transition-state theory on rev-vdW-DF2//r2SCAN+rVV10 run on 0.50 ML O/W(110) in the (2×1) phase (3-fold hollow sites), tricarbonyl(trimethylenemethane)ruthenium adsorbed, 1.13 nm² surface unit cell (remark: not checked against measurements; a bond of the adsorbed molecule is much longer than in the gas; a lower, reacted state exists) finished: activation energy for molecular desorption from the Arrhenius equation at 250 °C = 0.73 eV, common logarithm of k_des in s⁻¹ for the molecularly adsorbed species leaving intact at 150 °C = 10.8, common logarithm of k_des in s⁻¹ for the molecularly adsorbed species leaving intact at 250 °C = 12.5
transition-state theory on optB88-vdW//r2SCAN+rVV10 run on amorphous HfO2 with 6.7 OH/nm², tris(methylcyclopentadienyl)yttrium adsorbed on a full inhibitor layer of butanethiol (bound by BuSH + OH* → C4H9S* + H2O; 3.3 per nm²), less one molecule per cell,, 1.19 nm² surface unit cell (remark: not checked against measurements; one patch of a glass that a learned potential made; with estimated vibrations) finished: activation energy for molecular desorption from the Arrhenius equation at 250 °C = 1.65 eV, common logarithm of k_des in s⁻¹ for the molecularly adsorbed species leaving intact at 150 °C = 0.2, common logarithm of k_des in s⁻¹ for the molecularly adsorbed species leaving intact at 250 °C = 3.9, common logarithm of k_des in s⁻¹ for the molecularly adsorbed species leaving intact at 350 °C = 6.5
transition-state theory on rev-vdW-DF2//r2SCAN+rVV10 run on amorphous SiO2 with a methylated surface, used as a model of SiOCH, having 2.8 Si-CH3 and 1.4 OH per square nanometer, bis(ethylcyclopentadienyl)ruthenium adsorbed on a full inhibitor layer of (3-aminopropyl)triethoxysilane (bound by APTES + H* → SiC7H18NO2* + C2H6O; 0.7 per nm²), 1.45 nm² surface unit cell (remark: not checked against measurements; one patch of a glass that a learned potential made; the slab may have a lower form; with estimated vibrations) finished: activation energy for molecular desorption from the Arrhenius equation at 250 °C = 0.64 eV, common logarithm of k_des in s⁻¹ for the molecularly adsorbed species leaving intact at 150 °C = 10.6, common logarithm of k_des in s⁻¹ for the molecularly adsorbed species leaving intact at 250 °C = 12.1, common logarithm of k_des in s⁻¹ for the molecularly adsorbed species leaving intact at 350 °C = 13.1